{"compound": "reaction Ru(MeCp)2(g) + 5 H2(g) → Ru(s) + 6 C2H4(g)", "method": "RPBE//rev-vdW-DF2", "remark": "this method missed its lab check, putting depositions too far uphill", "electronic reaction energy [eV]": 0.23, "reaction free energy with each gas at 1 bar (200 °C) [eV]": -0.16, "reaction free energy with each gas at 1 bar (300 °C) [eV]": -0.37, "reaction free energy with each gas at 1 bar (400 °C) [eV]": -0.55}
{"compound": "thermal ALD of molybdenum films on Mo(110) by sequential exposures to Mo(N(CH3)2)4 and CH3CH2OH", "system": "doses: 10 Pa for 2 s then 100 Pa for 10 s, with 5 s purges", "method": "a mean-field microkinetic model on rev-vdW-DF2 (worse than guessing on published processes)", "remark": "this model missed its lab check; the model has no sink for the precursor's carbon, so any that stays limits growth; saturation is unsure, as dense layers rebuild the surface; no growth of Mo, with solid C favoured; that may be false, as this functional puts deposition too far uphill", "net Mo growth per cycle (200 °C) [atoms/nm²]": 0.00, "net Mo growth per cycle (300 °C) [atoms/nm²]": 0.00, "net Mo growth per cycle (400 °C) [atoms/nm²]": 0.00}
{"compound": "amorphous In-Zn oxide (In:Zn = 1:3)", "system": "In atom (bonded to 5 O at 2.10 to 2.18 Å), defect-free, quenched sample 3", "method": "LAK on r2SCAN geometries", "remark": "such values missed their lab check, which had only other elements; a learned potential made the glass", "quadrupole coupling C_Q of ¹¹⁵In [MHz]": 203}
{"compound": "D019 ZrNi3", "space_group": "P63/mmc", "system": "r2SCAN-relaxed structure", "method": "PBEsol + Boltzmann transport with a constant relaxation time", "remark": "the same calculation in r2SCAN missed its lab check on Hall coefficients for a constant mean free path; a component's sign depends on the scattering that is assumed; so anisotropic that a polycrystal's value can lie far from the mean", "ordinary weak-field Hall coefficient at 295 K (negative if electron-like) (field along a) [×10⁻¹⁰ m³/C]": 14.9, "ordinary weak-field Hall coefficient at 295 K (negative if electron-like) (field along c) [×10⁻¹⁰ m³/C]": 44.6, "ordinary weak-field Hall coefficient at 295 K (negative if electron-like) (averaged over directions) [×10⁻¹⁰ m³/C]": 24.8}
{"compound": "pristine RuAl(110)", "system": "F atom (in F4W; bonded to W; one of 2 alike) of reacted WF6 (split into F4W (on Al and Ru) and 2 × F (on Al and Ru)), adsorbate coverage of 1.00 per nm²", "method": "r2SCAN+rVV10", "remark": "other products may be lower", "bond length F-W [Å]": 1.86, "height above the adsorbate-free surface's top heavy atom [Å]": 3.0}
{"compound": "Ir(111), with a quarter layer of O in fcc hollows (2×2)", "system": "etch step HF(g) → F (on 1 Ir) + H (on 1 O) (HF splitting its H-F bond, starting over Ir and O), A = 1.02 nm² per surface cell", "method": "transition-state theory on rev-vdW-DF2//r2SCAN+rVV10", "remark": "not checked against measurements", "log10 of the rate of crossing the barrier in s⁻¹ (from the gas at 1 Torr, per free site, 25 °C)": 4.2, "log10 of the rate of crossing the barrier in s⁻¹ (from the gas at 1 Torr, per free site, 250 °C)": 3.5, "log10 of the rate of crossing the barrier in s⁻¹ (from the gas at 1 Torr, per free site, 600 °C)": 3.1, "log10 of the rate constant of crossing the barrier in s⁻¹ (from the adsorbed state, 25 °C)": 9.9, "log10 of the rate constant of crossing the barrier in s⁻¹ (from the adsorbed state, 250 °C)": 10.6}
{"compound": "otherwise H-terminated Si(110)", "system": "band of the Si-H stretch of SiH bonded to three Si (2 modes per cell) at the reacting site after the step SiH2Cl2(g) → SiH2Cl* + Cl* (at two bonded surface atoms (bare Si and bare Si)), A_cell = 1.3 nm²", "method": "rev-vdW-DF2", "remark": "not checked against measurements; the product may have lower forms", "infrared intensity (per cell, field normal to the surface) [km/mol]": 9.4}
{"compound": "loss of F⁺ from gas-phase YFCl2⁺ leaving neutral YCl2", "method": "ωB97M-V//ωB97X-D3(BJ)", "remark": "not checked against measurements", "dissociation energy at 0 K [eV]": 13.75}
{"compound": "Ruddlesden-Popper Sr2TiO4", "system": "(001) film at -1% biaxial strain, space group I4/mmm", "method": "r2SCAN+rVV10", "remark": "not checked against measurements", "effective coordination number of Ti": 5.9, "largest displacement of Ti from its ideal site [Å]": 0.00, "largest displacement of O from its ideal site [Å]": 0.04}
{"compound": "amorphous In-Ga-Zn-O (In:Ga:Zn = 3:1:2)", "system": "O atom (neighbours In at 2.16 Å (which has 5 O), In at 2.16 Å (5 O), Ga at 2.17 Å (5 O), In at 2.24 Å (6 O)), non-defective cell, melt-quench realization 4, spectrum broadened by 1 eV, photon energies calibrated using the experimental ZnO peak", "method": "r2SCAN with a full core hole", "remark": "not checked against measurements; a learned potential made the glass", "peak cross-section of the O K-edge absorption (1st of 3 peaks) [Mb]": 0.74, "peak cross-section of the O K-edge absorption (2nd of 3 peaks) [Mb]": 0.55, "peak cross-section of the O K-edge absorption (3rd of 3 peaks) [Mb]": 1.05}
{"compound": "cyclo[CH(SiI2)CHCHCHCH]* → cyclo[CH(SiI)CHCHCHCH]* + I* on Si-terminated IrSi(011) (b < a < c)", "method": "r2SCAN+rVV10//rev-vdW-DF2", "remark": "the same calculation in rev-vdW-DF2 missed its lab check", "activation barrier from the adsorbed reactant [eV]": 0.18}
{"compound": "gaseous Mo(OSi(OSiH3)3)(OH)Cl4", "method": "ωB97X-D3(BJ)", "dipole moment [D]": 1.28}
{"compound": "bulk solid phase of CuCl2", "space_group": "C2/m", "system": "etch reaction CuCl2(s) + 2 pyridine(g) → CuCl2(py)2(g) (py = pyridine)", "method": "HSE06-D3(BJ)//r2SCAN+rVV10", "remark": "only r2SCAN+rVV10 has a lab check's verdict", "overall reaction energy per atom removed [eV]": -0.23}
{"compound": "pristine β-Si3N4(0001)", "system": "O atom (in OH; bonded to H, and to Si of the surface; donating an H bond to N) of reacted H2O (split into OH (on Si) and H (on N)), adsorbate coverage of 0.67 per nm²", "method": "r2SCAN ΔSCF on r2SCAN+rVV10 geometries", "remark": "its lab check passed, but had no case like this; the surface is metastable, as it has a lower form; other products may be lower", "core-level O 1s binding energy (from the vacuum level of the adsorbate-free surface, calibrated to one measured line) [eV]": 537.04}
{"compound": "cluster of 5 Cu atoms on Al(111)", "system": "lowest total energy among the structures sampled, no cluster-surface reaction", "method": "RPBE", "remark": "the same calculation in r2SCAN+rVV10 missed its lab check", "binding energy per atom against isolated adatoms (positive if bound) [eV]": 0.36, "energy to detach one atom as an isolated adatom [eV]": 0.51, "energy per atom relative to the bulk metal [eV]": 0.23, "binding energy per atom against free atoms (positive if bound) [eV]": 2.81, "energy to split into adsorbed clusters of 3 and 2 atoms [eV]": 0.61}
{"compound": "amorphous InGaZnO4 of low density (5.24 g/cm³)", "system": "O atom (bonded to 3 In; to 4 In without the defect; 2.93 Å from the defect) at an O vacancy holding one H (charge +1; as H on metal; the missing O was bonded to 2 In and 1 Ga; nearest metals Ga at 1.8 Å, In at 2.3 Å, In at 2.4 Å, Ga at 3.3 Å and In at 3.4 Å)", "method": "LAK on r2SCAN geometries", "remark": "such values missed their lab check; a learned potential made the glass", "quadrupole coupling C_Q of ¹⁷O [MHz]": 3.67}
{"compound": "dried amorphous SiO2, with strained, exposed Si and 1.4 free OH per nm²", "system": "surface Si atom (bonded to 3 O, and to C of the adsorbate; 1.3 Å below the adsorbate-free surface's top heavy atom) beside reacted hexafluorobutadiene (inserted into a surface Si-O bond), coverage 0.69 per nm²", "method": "HSE06 ΔSCF on r2SCAN+rVV10 geometries", "remark": "its lab check passed, but had no case like this; one small patch, and a learned potential made the glass; the surface is metastable, as it has a lower form; other products may be lower", "core-level Si 2p3/2 binding energy (from the vacuum level of the adsorbate-free surface, calibrated to one measured line) [eV]": 108.74, "core-level Si 2p3/2 binding-energy shift (relative to the substrate's own line) [eV]": -0.11}
{"compound": "Y adatom on free-standing monolayer InSe", "method": "HSE06", "remark": "the same atoms are lower as another defect; such sites, shapes and spins missed their lab check", "height of the Y atom above the sheet's outer atomic plane (charge +1) [Å]": 1.07, "Bader charge of the Y atom (charge +1) [e]": 1.76, "net spin moment (charge 0) [μB]": 1, "distance from the Y atom to its nearest neighbour, Se (charge 0) [Å]": 2.74, "Bader charge of the Y atom (charge 0) [e]": 1.74, "net spin moment (charge -1) [μB]": 0.0}
{"compound": "ZnSe", "system": "Ta-for-Zn substitution (Ta_Zn)", "method": "DD-RSH-CAM", "distance from the Ta atom to its nearest neighbour, Se (charge +3) [Å]": 2.40, "displacement of the Ta atom from the lattice site (charge +3) [Å]": 0.06, "distance from the Ta atom to its nearest neighbour, Se (charge +2) [Å]": 2.45, "displacement of the Ta atom from the lattice site (charge +2) [Å]": 0.05, "distance from the Ta atom to its nearest neighbour, Se (charge +1) [Å]": 2.52, "displacement of the Ta atom from the lattice site (charge +1) [Å]": 0.04}
{"compound": "amorphous In-Ga-Zn-O (In:Ga:Zn = 1:3:6)", "system": "Ga atom (with a share of the trapped electrons; neighbours O at 1.82, 1.90 and 1.91 Å; nearest metal Ga at 2.35 Å; 6.42 Å from the defect) at interstitial H (charge -1; as a hydroxyl; nearest metals Zn at 2.3 Å, Zn at 2.4 Å, Ga at 2.4 Å, Zn at 2.7 Å and Zn at 2.9 Å)", "method": "r²SCAN", "remark": "a learned potential made the glass; metals trap two of the electrons, and in HSE06 such forms are almost never as stable as charge +1", "gain of s electrons in the atom's sphere (relative to the same atom without the defect)": 0.10}
{"compound": "elementary step CH3* → CH2* + H* at the Ni/Si-terminated (111) surface of NiSi", "method": "harmonic transition-state theory on RPBE//rev-vdW-DF2", "log10 of the forward rate constant in s⁻¹ (200 °C)": -3.4, "log10 of the forward rate constant in s⁻¹ (300 °C)": -0.6, "log10 of the forward rate constant in s⁻¹ (400 °C)": 1.3, "log10 of the backward rate constant in s⁻¹ (300 °C, per site at unit coverages)": 2.5}
{"compound": "gas-phase dissociation GaMe2(GeH3) → GaMe(GeH3) + CH3", "method": "B2GP-PLYP-D3(BJ)//ωB97X-D3(BJ)", "remark": "not checked against measurements", "bond dissociation energy at 0 K [eV]": 3.09}
{"compound": "the gas-phase dissociative ionization e⁻ + SiMe3(iPr) → SiMe3 + iPr⁺ + 2 e⁻", "method": "r2SCAN-D4//ωB97X-D3(BJ)", "remark": "not checked against measurements", "thermochemical threshold energy at 0 K [eV]": 10.65}
{"compound": "aqueous cleavage of the Si-O bond of Si(OH)-O at a corner of the prism Si6O9, on the edge between its two triangles, whose other corners bear H (a cluster model of SiO2) by HF with H3O⁺", "system": "3 further explicit waters, etchant at 1 mol/L, its parts already together, a second alternative to the lowest path found, associative path", "method": "r2SCAN-D4/SMD//B3LYP-D4", "remark": "this method missed its lab check", "Gibbs energy barrier at 25 °C (largest rise from the reactants or any minimum reached first) [kJ/mol]": 70.3}
{"compound": "gaseous 1,4-di-tert-butyl-1,4-diazabutadiene (tBu-dad)", "system": "N atom (bonded to 2 C; one of 2 alike), isolated molecule", "method": "r2SCAN ΔSCF on r2SCAN+rVV10 geometries", "core-level N 1s binding energy (from the vacuum level, calibrated to one measured line) [eV]": 403.85, "core-level N 1s binding-energy shift (relative to N bonded to 3 H in gaseous NH3) [eV]": -1.67, "initial-state part of the N 1s shift (relative to N bonded to 3 H in gaseous NH3) [eV]": 0.49, "final-state (screening) part of the N 1s shift (relative to N bonded to 3 H in gaseous NH3) [eV]": -2.16}
{"compound": "Au", "space_group": "Fm-3m", "system": "Cd substituting for Au at the unstable stacking fault for 1/6[11-2] slip on (111)", "method": "PBEsol on r2SCAN geometries", "remark": "not checked against measurements", "segregation energy (on the site nearest the fault plane, negative if bound) [eV]": -0.032}
{"compound": "bare platinum(111)", "system": "HfCl4 adsorbed on a full inhibitor layer of aniline (bound by aniline → aniline*; 1.8 per nm²), surface cell area 1.67 nm², p = 10 Pa", "method": "transition-state theory on rev-vdW-DF2//r2SCAN+rVV10", "remark": "not checked against measurements; it binds more strongly between the inhibitors; rates may be too high at low temperature; with estimated vibrations", "log10 of the equilibrium fractional coverage by the intact molecule, ignoring reactions (250 °C)": -2.3}
{"compound": "zero-bias MIM junction of FE Hf0.5Zr0.5O2(001) (Pca2_1) with Mo(110) on both sides", "system": "8-cation-plane ordered alloy film, Mo (bcc) strained to match, abrupt contacts, up-polarized single-domain state, P vs. cubic fluorite, top contact with 1/6 added O per terminal cation", "method": "TASK on r2SCAN+rVV10 geometries", "remark": "not checked against measurements", "out-of-plane electric field in the film (negative if it opposes the polarization) [MV/cm]": -0.6}
{"compound": "elementary step RhHCl2* + * → RhCl2* + H* on Rh(111)", "method": "RPBE//rev-vdW-DF2", "activation barrier from the adsorbed reactant [eV]": 0.02}
{"compound": "GaSb", "system": "migration of the H interstitial, path: the lowest for long-range travel, charge +1", "method": "r²SCAN", "remark": "not checked against measurements", "migration barrier [eV]": 0.56}
{"compound": "FSG (SiOF) with 7 at.% F (modeled as Si36F8O68)", "system": "one Xe atom, energetically preferred site in one glass model, centered 3.3 Å from the nearest atom of the unperturbed network, closest approach Xe–F at 3.36 Å, guest at rest", "method": "r2SCAN+rVV10", "remark": "the glass is a bond-switching model", "Bader charge of Xe [e]": 0.04, "largest displacement of an atom of the glass [Å]": 0.12, "strain energy of the glass [eV]": 0.01}
{"compound": "CH overlayer on tetragonal MoSi2(110) (mixed Mo/Si termination)", "system": "lateral cell area: 1.25 nm²", "method": "rev-vdW-DF2", "remark": "the surface itself rearranges; may be far too high, as forms that rebuild the surface were set aside", "work function (9.6 per nm²) [eV]": 4.04, "mean Bader charge per adsorbate (9.6 per nm²) [e]": -1.54}